Crystal, Space group, Case, Theory, Computed gap at the face [eV]
rhombohedral Al4C3, -, face: (1 1 0), a search for surface states (r2SCAN), 1.26
orthorhombic YLaO3, "Pnma, no. 62", "face: (1 0 0), atoms: as cut", a search for surface states (r2SCAN), 1.82